Computed values

With PBEsol, we obtain for a neutral vacancy on the Rb sublattice in RbK₄CuSb₂ (space group R-3m) (32-atom cell) a net spin magnetization integrated over the cell of 0.925 Bohr magnetons and a maximum site-projected spin moment of 0.032 Bohr magnetons.